Simulation summary

r2SCAN meta-GGA run on C14 Laves phase Fe2Nb finished: minimum Fe–Fe interatomic distance = 2.41 Å, dNN(Nb–Fe) = 2.81 Å
r2SCAN meta-GGA run on tetragonal Cs2Te4O9 (#122) finished: E_above_hull = 0.0 meV/atom, cohesive energy (E_coh) = 3.73 eV atom⁻¹, density = 5.08 g/cm³, formation enthalpy with spin-orbit coupling = -1.312 eV atom⁻¹
r2SCAN meta-GGA run on monoclinic Ba3SiO8PH (#5) finished: E_above_hull = 3 meV/atom, cohesive energy (E_coh) = 5.77 eV atom⁻¹, density = 5.02 g/cm³
r2SCAN meta-GGA run on tetragonal FeMnYGe2 (#119) finished: logarithmic volume derivative of the magnetic moment = 0.89, bulk modulus under hydrostatic loading = 96.0 GPa
r2SCAN meta-GGA run on triclinic Mn3Ca3N5 (#2) finished: Mn 3d orbital occupancy per atom = 5.3, normalized first moment of the occupied Mn 3d projected density of states about the VBM = -3.12 eV, N 2p orbital occupancy per atom = 4.5, normalized first moment of the occupied N 2p projected density of states about the VBM = -4.00 eV
r2SCAN meta-GGA run on orthorhombic CuCaO2 (#65) finished: principal component of the electric field gradient at the calcium site = -1.16 ×10²¹ V/m², calcium electric field gradient (EFG) asymmetry parameter = 0.97, modulus of the calcium nuclear quadrupole coupling e²Qq/h = 1.15 MHz, highest Ca NQR frequency = 0.220 MHz, principal component of the electric field gradient at the copper site = 0.56 ×10²¹ V/m², copper electric field gradient (EFG) asymmetry parameter = 0.07
r2SCAN meta-GGA run on orthorhombic SnSr (#63) finished: CIELAB lightness = 73, CIELAB a* (+ red, − green) = 3, CIELAB yellow-blue coordinate b* = -1, C* value in CIELAB color space = 3
r2SCAN meta-GGA run on monoclinic CoBi4S7 (#12) finished: cell volume per atom = 24.3 Å³/atom
r2SCAN+rVV10 run on monoclinic Np2CrTl3Te6 (#12) finished: cell volume per atom = 33.3 Å³/atom
r2SCAN+rVV10 run on orthorhombic MgAgNaBr4 (#74) finished: dNN(Mg–Br) = 2.62 Å, dNN(Ag–Br) = 2.66 Å, dNN(Na–Br) = 2.84 Å
r2SCAN meta-GGA run on tetragonal Pt4Ru (#87) finished: σ_abs/V for a small spherical nanoparticle in water at λ = 400–700 nm = 8.0 μm²/μm³, σ_abs/V for a small spherical nanoparticle in water at λ = 700–1350 nm = 1.6 μm²/μm³
r2SCAN meta-GGA run on trigonal InSrLiF6 (#149) finished: hole effective mass in the ab plane = 11 m₀, c-axis hole mass mh,c = 19 m₀
r2SCAN meta-GGA run on tetragonal Au2AgV (#123) finished: average atomic basin volume of vanadium from Bader analysis = 10.8 Å^3, average atomic basin volume of silver from Bader analysis = 16.3 Å^3, average atomic basin volume of gold from Bader analysis = 19.9 Å^3
r2SCAN meta-GGA run on tetragonal ZnCuMg5 (#123) finished: Fermi-level density of states = 0.35 per eV per atom
r2SCAN+U run on monoclinic NiLi3NaTeO6 (#5) finished: average atomic basin volume of sodium from Bader analysis = 6.8 Å^3, average atomic basin volume of lithium from Bader analysis = 3.2 Å^3, average atomic basin volume of nickel from Bader analysis = 9.1 Å^3, average atomic basin volume of tellurium from Bader analysis = 8.5 Å^3, average atomic basin volume of oxygen from Bader analysis = 14.0 Å^3
r2SCAN meta-GGA run on rhombohedral Al3GaMg2 (#166) finished: cell volume per atom = 18.2 Å³/atom
r2SCAN meta-GGA run on orthorhombic Am2CuRbS4 (#63) finished: site-projected magnetic moment of Cu = -0.16 μ_B, site-projected magnetic moment of Am = 5.94 μ_B
r2SCAN meta-GGA run on orthorhombic Al4AuSr (#63) finished: calculated energy gap including spin-orbit interaction = 0.00 eV
r2SCAN meta-GGA run on orthorhombic Nd2SiO4Se (#57) finished: bulk modulus under hydrostatic loading = 111 GPa
r2SCAN meta-GGA run on tetragonal Cu4Sr2GeP3 (#115) finished: interband part of Im ε(ω) at a photon energy of 0.5 eV = 75, interband part of Im ε(ω) at a photon energy of 0.75 eV = 33, interband part of Im ε(ω) at a photon energy of 1 eV = 25, interband part of Im ε(ω) at a photon energy of 1.25 eV = 16, interband part of Im ε(ω) at a photon energy of 1.5 eV = 8.6, interband part of Im ε(ω) at a photon energy of 2 eV = 5.9
r2SCAN meta-GGA run on CoCuGa2 (P4/mmm) finished: logarithmic volume derivative of the magnetic moment = 1.46, bulk modulus under hydrostatic loading = 147 GPa
r2SCAN meta-GGA run on orthorhombic AlGa2Ir (#63) finished: plasma frequency ωp = 4.74 eV, root mean square (RMS) electron velocity on the Fermi surface = 6.60 ×10⁵ m/s, λ × ρ0 = 15.2 ×10⁻¹⁶ Ω m², smallest intraband plasma frequency = 3.69 eV, ħω_p (max) = 5.24 eV, electrical resistivity times electron mean free path (ρ·λ) for transport along the best axis = 12.5 ×10⁻¹⁶ Ω m²
r2SCAN meta-GGA run on La2Ag5Al3 (P-4m2) finished: compression modulus = 75 GPa
r2SCAN meta-GGA run on RuCu2Zn5 (I4/mmm) finished: spectral position of the reflectivity minimum = 520 nm, reflectivity at the bottom of the spectral dip = 46 %